## BaTi6O12 in I4/m
r²SCAN+U results
mass per unit volume: 4.44 g/cm³
energy relative to competing phases: 0 meV/atom

## Al₂Sc₆O in Fm-3m, No. 225
r2SCAN meta-GGA results
mass per unit volume: 3.28 g/cm³
energy relative to competing phases: 40 meV/atom
cohesive energy per atom: 4.76 eV/atom
D(EF): 0.82 per eV per atom

## Ag2CdGeTeSe3 in Cm
r²SCAN+rVV10 results
mass per unit volume: 5.82 g/cm³
energy relative to competing phases: 37 meV/atom
cohesive energy per atom: 3.07 eV/atom

## AgCrHfS4 in Imma
r2SCAN meta-GGA results
mass per unit volume: 5.43 g/cm³
energy relative to competing phases: 3 meV/atom
cohesive energy per atom: 4.70 eV/atom

## Nb₈AuCa₇F₄₈ in P-1, No. 2
r2SCAN meta-GGA results
mass per unit volume: 3.00 g/cm³
energy relative to competing phases: 86 meV/atom
cohesive energy per atom: 5.23 eV/atom
D(EF): 0.33 per eV per atom

## W₁₆O in P-4m2, No. 115, non-spin-polarized
r2SCAN meta-GGA results
mass per unit volume: 18.62 g/cm³
cohesive energy per atom: 7.63 eV/atom
D(EF): 0.447 per eV per atom

## YZn3 in Pnma
r2SCAN meta-GGA results
mass per unit volume: 6.56 g/cm³
energy relative to competing phases: -5 meV/atom
cohesive energy per atom: 2.54 eV/atom
D(EF): 0.42 per eV per atom

## AlU₈Sb₈Te₇ in I4mm, No. 107
r²SCAN+rVV10 results
mass per unit volume: 9.08 g/cm³
energy relative to competing phases: 98 meV/atom
cohesive energy per atom: 4.59 eV/atom
D(EF): 0.53 per eV per atom

## SnLu₃O in Pm-3m, No. 221
r2SCAN meta-GGA results
mass per unit volume: 10.97 g/cm³
energy relative to competing phases: 252 meV/atom
cohesive energy per atom: 5.25 eV/atom
D(EF): 0.91 per eV per atom

## Ca2CuGe2 in C2/m
r2SCAN meta-GGA results
mass per unit volume: 4.53 g/cm³
energy relative to competing phases: 6 meV/atom
cohesive energy per atom: 3.77 eV/atom
D(EF): 0.31 per eV per atom

## Ca₅Ge₂As₆ in Pbam, No. 55
r2SCAN meta-GGA results
mass per unit volume: 4.18 g/cm³
energy relative to competing phases: 25 meV/atom
cohesive energy per atom: 3.74 eV/atom

## Co₆Fe in I4/mmm, No. 139
r2SCAN meta-GGA results
mass per unit volume: 8.76 g/cm³
energy relative to competing phases: 3 meV/atom
cohesive energy per atom: 4.78 eV/atom
D(EF): 0.80 per eV per atom

## B2 TcTi
r2SCAN meta-GGA results
mass per unit volume: 8.20 g/cm³
energy relative to competing phases: -48 meV/atom
cohesive energy per atom: 6.00 eV/atom
D(EF): 0.79 per eV per atom

## Co₈O₁₆TeAs₂ in Cmce, No. 64
r²SCAN+U results
mass per unit volume: 5.49 g/cm³
energy relative to competing phases: -6 meV/atom

## GaZr₃₅ in P-6m2, No. 187, non-spin-polarized
r2SCAN meta-GGA results
mass per unit volume: 6.48 g/cm³
cohesive energy per atom: 5.62 eV/atom
D(EF): 0.75 per eV per atom

## SbSiTe₃ in R-3, No. 148
r²SCAN+rVV10 results
mass per unit volume: 5.43 g/cm³
energy relative to competing phases: -24 meV/atom
cohesive energy per atom: 3.14 eV/atom

## Sb3AsS6 in Pmc21
r²SCAN+rVV10 results
mass per unit volume: 4.38 g/cm³
energy relative to competing phases: 20 meV/atom
cohesive energy per atom: 3.25 eV/atom

## Al₃₂O in Pm-3m, No. 221, non-spin-polarized
r2SCAN meta-GGA results
mass per unit volume: 2.83 g/cm³
cohesive energy per atom: 3.63 eV/atom
D(EF): 0.383 per eV per atom

## Sb4P3O16Se in Cm
vdW-DF-cx results
mass per unit volume: 4.53 g/cm³
energy relative to competing phases: 87 meV/atom

## BeAg₂GeSe₄ in I-4, No. 82
r²SCAN+rVV10 results
mass per unit volume: 5.62 g/cm³
energy relative to competing phases: 12 meV/atom
cohesive energy per atom: 3.53 eV/atom

## LiCa7(O2)8 in P1
r²SCAN0 results
mass per unit volume: 3.10 g/cm³
energy relative to competing phases: 70 meV/atom

## AlErGeO₅ in Pbam, No. 55
HSE06 hybrid DFT results
mass per unit volume: 6.92 g/cm³
energy relative to competing phases: -11 meV/atom

## CdI2-type HfS₂
r²SCAN+rVV10 results
mass per unit volume: 6.00 g/cm³
energy relative to competing phases: -87 meV/atom
cohesive energy per atom: 6.09 eV/atom
lab value: density 6.03 g/cm³

## Sb₁₄Te₁₃Se₈ in R-3, No. 148
r²SCAN+rVV10 results
mass per unit volume: 6.15 g/cm³
energy relative to competing phases: 6 meV/atom
cohesive energy per atom: 2.86 eV/atom